Calculated properties

With HSE06, we obtain for Co on the Sn site (Co_Sn) in Sn2Ir in Fm-3m, cubic (1 in 16) a density of states within about 0.4 eV of the Fermi level of 0.401 states/eV per atom, a spin polarisation near the Fermi level of -2.08 %, a net spin moment of the cell of 2.598 μB and a largest spin moment on one atom of 2.305 μB. Calculations on In2Pt in Fm-3m, cubic with LAK yield a density of states within about 0.4 eV of the Fermi level of 0.362 states/eV per atom.